With DD-PBE0 on HSE06 geometries, we obtain for the (Ag_{Zn}–V_{Zn}) defect complex in zincite (ZnO) (charge 0, spin 1/2, about Cs symmetry, nucleus: Zn with 4 O at 1.96 to 1.98 Å, 4.39 Å from the atom with the most spin, mean of 2 alike) (remark: the sign means little, as η is near 1) a CQ(⁶⁷Zn) of -2.38 MHz.